Within HISS, oxygen vacancy near the a-Al2O3/a-In3GaZn2O8 interface (distance to interface 1 = 1.1 Å, in a-In3GaZn2O8, nearest neighbors 1 × Ga, 1 × In, 1 × Zn) (remark: one site in one model; shallow levels aren't counted; a lower structure may be missing) is found to have a stable charge state across the a-In3GaZn2O8 band gap of 2 e.

Within TASK, defect complex V_In + 2 H near the heterointerface of an amorphous HfO2 film on amorphous In3GaZn2O8 (3.2 angstroms inside the In3GaZn2O8 (amorphous) from interface 1) (remark: one site in one model; shallow levels aren't counted) is found to have a stable charge state across the a-In3GaZn2O8 band gap of -1 e.